| compound | space group | system | theory | remark | result |
|---|---|---|---|---|---|
| monoclinic Pb3Se2Sn3Te4 | C2/m, monoclinic | biaxially strained by +1.5% in the (010) plane | PBEsol | - | energy relative to the unstrained cell 3.804 meV/atom; mean in-plane stress, positive in tension 1.295 GPa |
| cubic boron nitride (BN) | F-43m, cubic | -0.5% uniaxial deformation along [111] | PBEsol | - | energy relative to the unstrained cell 0.502 meV/atom; uniaxial stress, positive in tension -4.987 GPa |
| rhombohedral perovskite potassium metaniobate | - | +1% uniaxial deformation along [1-100] | PBEsol | doubtful: the cells may differ in a second way, such as a distortion that only some of them made, so their differences needn't come from the stated change | energy relative to the unstrained cell 0.236 meV/atom; uniaxial stress, positive in tension 0.784 GPa |
| Cu3PSe4 | P-43m | -1% biaxial strain in the (001) plane | SevenNet-l3i5 (machine-learned potential) | - | energy relative to the unstrained cell 0.690 meV/atom; mean in-plane stress, positive in tension -0.530 GPa |
| 3R β-CuCNS | R3m | +2% uniaxial strain along [11-20] | BLYP | - | energy relative to the unstrained cell 0.744 meV/atom; uniaxial stress, positive in tension 0.624 GPa |
| tetragonal Ba4Ge3O10 | I4/mmm, tetragonal | uniaxial [110] strain of +1.5%, laterally clamped | rigid-ion Morse (force field) | - | energy relative to the unstrained cell 2.594 meV/atom; uniaxial stress, positive in tension 4.139 GPa |
| orthorhombic Al3GaMo4Zr4 | Amm2, orthorhombic | biaxially strained by +2.4% in the (001) plane | mBEEF | doubtful | energy relative to the unstrained cell 18.73 meV/atom |
| LiZrPtGa | F-43m | +4.5% biaxial strain in the (001) plane, other dimensions held | LAK | - | energy relative to the unstrained cell 50.66 meV/atom; mean in-plane stress, positive in tension 10.14 GPa |
| trigonal CrSe4Te2W2 | P3m1, trigonal | -2.4% uniaxial deformation along [0001] | LDA+U | not the ground state; doubtful | energy relative to the unstrained cell 1.907 meV/atom; uniaxial stress, positive in tension -1.236 GPa |
| Cd3Zn2S4Se | R3m | -1% uniaxial strain along [11-20] | BEEF-vdW | - | energy relative to the unstrained cell 0.507 meV/atom; uniaxial stress, positive in tension -0.536 GPa |
| LuAl | Pm-3m | -0.8% uniaxial strain along [001] | SevenNet-l3i5 (machine-learned potential) | - | energy relative to the unstrained cell 0.048 meV/atom; uniaxial stress, positive in tension -0.084 GPa |
| H2CdO2 | Cm | +1% biaxial strain in the (001) plane | BEEF-vdW | - | energy relative to the unstrained cell 0.176 meV/atom; mean in-plane stress, positive in tension 0.511 GPa |
| InGa4P3Sb2 | R3m | +3% biaxial strain in the (0001) plane, other dimensions held | r2SCAN+D3(BJ)-ATM | - | energy relative to the unstrained cell 21.18 meV/atom; mean in-plane stress, positive in tension 4.319 GPa |
| rhombohedral Ir4P4STe3 | R3, rhombohedral | +3% biaxial (0001) strain at constant perpendicular cell length | BLYP | - | energy relative to the unstrained cell 28.39 meV/atom; mean in-plane stress, positive in tension 7.330 GPa |
| rhombohedral CuLuO2 | R-3m, rhombohedral | biaxially strained by +1% in the (10-10) plane | PBEsol | - | energy relative to the unstrained cell 2.517 meV/atom; mean in-plane stress, positive in tension 2.789 GPa |
| tetragonal AgAl2NaS4 | I-4, tetragonal | biaxially strained by -2% in the (001) plane | CHGNet 0.3.0 (machine-learned potential) | - | energy relative to the unstrained cell 1.244 meV/atom; mean in-plane stress, positive in tension -0.477 GPa |
| stannite Cu2GeHgS4 | I-42m, tetragonal | +2.25% shear deformation between [001] and [110] | MACE-MPA-0+D3(BJ) (machine-learned potential) | - | energy relative to the unstrained cell 0.882 meV/atom; shear stress 0.641 GPa |
| MgZnPb2As4 | I-4 | -1.2% uniaxial strain along [100] | PBEsol | - | energy relative to the unstrained cell 0.409 meV/atom; uniaxial stress, positive in tension -0.394 GPa |
| tetragonal CdPb2SnTe4 | P4mm, tetragonal | biaxially strained by -0.8% in the (110) plane | PET-OMAD-S (machine-learned potential) | - | energy relative to the unstrained cell 1.544 meV/atom; mean in-plane stress, positive in tension -1.012 GPa |
| cubic AgAsCl6Fr2 | Fm-3m, cubic | biaxially strained by -2.4% in the (001) plane | r2SCAN+rVV10 | - | energy relative to the unstrained cell 6.874 meV/atom; mean in-plane stress, positive in tension -1.751 GPa |
| tetragonal AlCu2InS4 | I-42m, tetragonal | uniaxial [001] strain of -4.5%, laterally clamped | PET-OMAD-S (machine-learned potential) | - | energy relative to the unstrained cell 12.65 meV/atom; uniaxial stress, positive in tension -4.800 GPa |
| 2H-carborundum | - | -1.2% uniaxial deformation along [1-100] | GFN1-xTB (tight binding) | - | energy relative to the unstrained cell 1.812 meV/atom; uniaxial stress, positive in tension -4.271 GPa |
| rhombohedral Al2MgO6Ti | R3, rhombohedral | uniaxial [0001] strain of -3.6%, laterally clamped | MACE-MPA-0 (machine-learned potential) | - | energy relative to the unstrained cell 12.23 meV/atom; uniaxial stress, positive in tension -11.47 GPa |
| rock-salt lead monoselenide | - | +4.5% shear deformation between [110] and [001] | PBEsol | - | energy relative to the unstrained cell 2.912 meV/atom; shear stress 0.719 GPa |